Computed values

C-site P (PC) (site 2 of 6) in trigonal SnSi₅C₆ [P3m1, trigonal] (1 of 24 replaced) was studied in r2SCAN, where its theoretical widest gap near the Fermi level equals 0.422 eV and its theoretical gap between filled and empty levels equals 0.000 eV.